Calculated properties

CaLaFe2C2 in Imma, orthorhombic
functional: HSE
compression modulus: 83 GPa

MgRuO4 in Pnc2, orthorhombic
functional: SevenNet-0 (machine-learned potential)
compression modulus: 105 GPa

TaNb2W2Mo in Cmmm, orthorhombic
functional: PET-OMAD-S (machine-learned potential)
compression modulus: 217 GPa

SnGeSi4 in P3m1, trigonal
functional: GFN1-xTB (tight binding)
compression modulus: 74 GPa

Sr2Cu2HfSe5 in C2/m, monoclinic
functional: GGA-PBEsol
compression modulus: 53 GPa

LaBiO4 in C2/c, monoclinic
functional: SevenNet-l3i5 (machine-learned potential)
compression modulus: 106 GPa

Hf2Ta2CN2 in Imm2, orthorhombic
functional: HSE
compression modulus: 268 GPa

Ti2RuCu in Fm-3m, cubic
functional: HSE
compression modulus: 186 GPa

ScRh3 in P63/mmc, hexagonal
functional: HSE
compression modulus: 206 GPa

YScS2 in P4/mmm
functional: PET-OMAD-S (machine-learned potential)
compression modulus: 99 GPa

CaAuAl in P4/nmm, tetragonal
functional: PET-MAD-S 1.6 (machine-learned potential)
compression modulus: 61 GPa

Al3P2As in P-4m2, tetragonal
functional: GGA-PBEsol
compression modulus: 82 GPa

V2CuCS2 in P3m1, trigonal
functional: PET-OMAD-S (machine-learned potential)
compression modulus: 164 GPa

Na2Be2AsP in Imma, orthorhombic
functional: MACE-MPA-0 (machine-learned potential)
compression modulus: 48 GPa

IrRhZnAl in F-43m, cubic
functional: HSE
compression modulus: 225 GPa

Ba2Pd3Ga in Pmm2
functional: MACE-MPA-0 (machine-learned potential)
compression modulus: 46 GPa

Ba3Sc2ZrS5O4 in P1, triclinic
functional: MACE-MPA-0 (machine-learned potential)
compression modulus: 52 GPa

ZrTiCu in P4/nmm, tetragonal
functional: MACE-MPA-0 (machine-learned potential)
compression modulus: 102 GPa

CuHg2AlS4 in I-42m, tetragonal
functional: MACE-MPA-0 (machine-learned potential)
compression modulus: 59 GPa

In3AlP3Sb in R3m
functional: GGA-PBEsol
compression modulus: 61 GPa

Ti2FeCoAl8 in I4/mmm, tetragonal
functional: GGA-PBEsol
compression modulus: 123 GPa

EuMg2Ag in Cmcm, orthorhombic
functional: PET-OMat-S (machine-learned potential)
compression modulus: 35 GPa

Ti2PtPd in Cmmm, orthorhombic
functional: GGA-PBEsol
compression modulus: 199 GPa

CrCu3 in Fm-3m, cubic
functional: GGA-PBEsol
remark: not the ground state
compression modulus: 142 GPa